{"formula": "Be₂ScF₇", "sg": "Pa3̄, cubic", "xc": "an optimally tuned hybrid (PBE-based)", "theoretical band gap indirectness (E_dir − Eg) from the optimally tuned hybrid [eV]": 0.04, "tuned fraction of short-range exact exchange [%]": 48.2, "position variance ⟨r²⟩ − ⟨r⟩² of the tuning Wannier function [Å²]": 0.56}
{"formula": "K₂Mg₂BiSb", "sg": "P4/nmm, tetragonal", "xc": "an optimally tuned hybrid (PBE-based, with a spin-orbit correction)", "theoretical band gap indirectness (E_dir − Eg) from the optimally tuned hybrid [eV]": 0.00}